{"formula": "KScHf2O6", "sg": "Pmm2", "case": "on the lattice of KScTi2O6", "xc": "LAK", "remark": "doubtful", "harmonic mean of the directional hole effective masses [mₑ]": 2.187}